Relaxed structures from a DFT study of Re on Si's site in SiGe (F-43m); an ordered alloy

They can include metastable forms, forms that only their symmetry keeps from distorting, and reference structures, such as a clean host or a free molecule. Many lattices were held, and may come from another functional. Learned potentials proposed many of the starting structures, and made any amorphous part.

A supercell with the defect (108 Ge, 1 Re and 107 Si atoms, charge +1, net moment 2 μB), relaxed in HSE06:
216
Lattice="-0.0001 0 -16.6403 16.6402 0 0.0001 0 -16.6402 0" pbc="T T T"
Ge 16.605 -16.605 -16.601
Ge 13.855 -13.856 -16.631
Ge 2.775 -13.848 -16.639
Ge 11.092 -11.092 -16.638
Ge 8.319 -8.32 -16.638
Ge 0 -5.564 -16.638
Ge 5.552 -5.553 -16.631
Ge 2.794 -2.794 -16.619
Ge 13.848 -2.775 -16.639
Ge 5.564 0 -16.638
Si 12.477 -15.254 -15.253
Si 9.707 -12.479 -15.252
Si 15.254 -12.477 -15.253
Si 1.387 -9.707 -15.252
Si 6.935 -9.706 -15.252
Si 12.479 -9.707 -15.252
Si 4.16 -6.936 -15.253
Si 9.706 -6.935 -15.252
Si 6.936 -4.16 -15.253
Si 9.707 -1.387 -15.252
Si 1.409 -15.236 -15.235
Si 6.94 -15.249 -15.248
Si 4.165 -12.474 -15.248
Si 15.249 -6.94 -15.248
Si 1.368 -4.172 -15.241
Si 12.474 -4.165 -15.248
Si 4.172 -1.368 -15.242
Si 15.236 -1.409 -15.235
Ge 13.856 -16.632 -13.855
Ge 5.548 -13.866 -13.865
Ge 11.092 -13.865 -13.865
Ge 16.631 -13.857 -13.855
Ge 2.775 -11.091 -13.865
Ge 8.321 -11.093 -13.865
Ge 13.865 -11.093 -13.865
Ge 0 -8.322 -13.865
Ge 5.549 -8.321 -13.865
Ge 11.092 -8.321 -13.866
Ge 2.782 -5.553 -13.861
Ge 8.321 -5.549 -13.865
Ge 13.866 -5.548 -13.865
Ge 5.553 -2.782 -13.861
Ge 11.091 -2.775 -13.865
Ge 8.322 -0.001 -13.865
Ge 0 -2.776 -13.849
Ge 2.776 0 -13.849
Si 9.707 -15.253 -12.479
Si 15.254 -15.254 -12.475
Si 4.165 -15.249 -12.474
Si 1.392 -12.476 -12.476
Si 6.934 -12.479 -12.479
Si 12.48 -12.48 -12.479
Si 4.161 -9.706 -12.479
Si 9.707 -9.707 -12.479
Si 15.253 -9.707 -12.479
Si 1.383 -6.935 -12.479
Si 6.934 -6.934 -12.479
Si 12.479 -6.934 -12.479
Si 4.16 -4.16 -12.477
Si 9.706 -4.161 -12.479
Si 15.249 -4.165 -12.474
Si 1.387 -1.387 -12.473
Si 6.935 -1.383 -12.479
Si 12.476 -1.392 -12.476
Ge 11.092 -16.638 -11.092
Ge 2.774 -13.865 -11.091
Ge 8.321 -13.866 -11.093
Ge 13.865 -13.865 -11.092
Ge 5.548 -11.093 -11.093
Ge 11.093 -11.093 -11.092
Ge 16.638 -11.092 -11.092
Ge 2.776 -8.32 -11.094
Ge 8.321 -8.321 -11.093
Ge 13.865 -8.321 -11.093
Ge 0 -5.549 -11.091
Ge 5.549 -5.549 -11.093
Ge 11.093 -5.548 -11.092
Ge 2.775 -2.775 -11.091
Ge 8.319 -2.776 -11.094
Ge 13.865 -2.775 -11.091
Ge 0 0 -11.09
Ge 5.549 -0.001 -11.091
Si 1.387 -15.252 -9.707
Si 6.935 -15.253 -9.707
Si 12.479 -15.253 -9.707
Si 4.161 -12.479 -9.706
Si 9.707 -12.48 -9.707
Si 15.253 -12.479 -9.707
Si 1.387 -9.706 -9.708
Si 6.934 -9.707 -9.707
Si 12.48 -9.707 -9.707
Si 4.161 -6.935 -9.708
Si 9.707 -6.934 -9.707
Si 15.253 -6.935 -9.706
Si 1.387 -4.161 -9.707
Si 6.935 -4.161 -9.708
Si 12.479 -4.161 -9.706
Si 4.161 -1.387 -9.707
Si 9.706 -1.387 -9.708
Si 15.252 -1.387 -9.707
Ge 8.322 -16.638 -8.321
Ge 0 -13.865 -8.322
Ge 5.549 -13.865 -8.321
Ge 11.093 -13.865 -8.32
Ge 2.775 -11.092 -8.322
Ge 8.321 -11.093 -8.321
Ge 13.865 -11.093 -8.32
Ge 5.548 -8.321 -8.321
Ge 11.093 -8.321 -8.32
Ge 16.638 -8.322 -8.321
Ge 2.775 -5.549 -8.323
Ge 8.321 -5.548 -8.321
Ge 13.865 -5.549 -8.321
Ge -0.001 -2.775 -8.323
Ge 5.549 -2.775 -8.323
Ge 11.092 -2.775 -8.322
Ge 2.775 0.001 -8.323
Ge 13.865 0 -8.322
Si 4.16 -15.254 -6.937
Si 9.707 -15.253 -6.934
Si 15.25 -15.25 -6.938
Si 1.382 -12.476 -6.937
Si 6.934 -12.48 -6.934
Si 12.479 -12.479 -6.934
Si 4.161 -9.707 -6.935
Si 9.707 -9.707 -6.934
Si 15.253 -9.707 -6.934
Si 1.392 -6.938 -6.938
Si 6.935 -6.935 -6.935
Si 12.48 -6.934 -6.934
Si 4.165 -4.165 -6.94
Si 9.707 -4.161 -6.934
Si 15.254 -4.16 -6.937
Si 1.386 -1.386 -6.941
Si 6.937 -1.392 -6.937
Si 12.476 -1.382 -6.937
Ge 5.558 -16.631 -5.557
Ge 2.782 -13.856 -5.558
Ge 16.631 -5.559 -5.558
Ge 2.775 -2.775 -5.566
Ge 13.855 -2.782 -5.558
Ge -0.001 0.001 -5.561
Ge 8.322 -13.865 -5.548
Ge 13.866 -13.866 -5.548
Ge 0 -11.091 -5.548
Ge 5.549 -11.093 -5.549
Ge 11.093 -11.093 -5.548
Ge 2.775 -8.323 -5.548
Ge 8.321 -8.321 -5.548
Ge 13.865 -8.322 -5.548
Ge 5.548 -5.548 -5.547
Ge 11.093 -5.549 -5.548
Ge 8.322 -2.775 -5.548
Ge 11.091 0 -5.548
Si 6.938 -15.254 -4.16
Si 1.369 -15.238 -4.176
Si 12.476 -15.25 -4.164
Si 4.16 -12.477 -4.16
Si 9.707 -12.479 -4.161
Si 15.25 -12.476 -4.164
Si 1.387 -9.707 -4.161
Si 6.935 -9.707 -4.161
Si 12.479 -9.707 -4.161
Si 4.165 -6.94 -4.164
Si 9.707 -6.935 -4.161
Si 15.254 -6.938 -4.16
Si 1.408 -4.179 -4.178
Si 6.94 -4.165 -4.164
Si 12.477 -4.16 -4.16
Si 4.178 -1.409 -4.177
Si 9.707 -1.387 -4.161
Si 15.238 -1.369 -4.176
Ge 2.813 -16.605 -2.808
Ge -0.001 -13.853 -2.774
Ge 5.559 -13.856 -2.782
Ge 11.091 -13.865 -2.774
Ge 2.775 -11.091 -2.774
Ge 8.322 -11.092 -2.775
Ge 13.865 -11.091 -2.773
Ge 0 -8.324 -2.773
Ge 5.549 -8.322 -2.773
Ge 11.092 -8.322 -2.775
Ge 2.776 -5.564 -2.774
Ge 13.857 -5.559 -2.782
Ge 8.322 -5.549 -2.773
Ge 5.564 -2.776 -2.773
Ge 11.091 -2.775 -2.774
Ge 16.605 -2.813 -2.809
Ge 8.324 0 -2.774
Ge 13.853 0 -2.774
Si 9.707 -15.252 -1.386
Si 4.179 -15.236 -1.365
Si 15.238 -15.238 -1.404
Si 1.386 -12.473 -1.387
Si 6.938 -12.476 -1.381
Si 12.476 -12.476 -1.391
Si 4.162 -9.707 -1.386
Si 9.706 -9.706 -1.386
Si 15.252 -9.707 -1.386
Si 1.387 -6.941 -1.386
Si 6.935 -6.935 -1.39
Si 12.476 -6.937 -1.381
Si 4.172 -4.172 -1.405
Si 9.707 -4.161 -1.386
Si 15.236 -4.179 -1.365
Re 1.375 -1.376 -1.399
Si 6.941 -1.387 -1.386
Si 12.473 -1.386 -1.387
Ge 8.323 -13.865 0.001
Ge -0.001 -11.091 0.001
Ge 5.549 -11.091 0.001
Ge 2.775 -8.323 0.001
Ge 13.865 -8.322 0.001
Ge 11.091 -5.549 0.001
Ge 8.323 -2.775 0.001
Ge 11.091 0.001 0.001
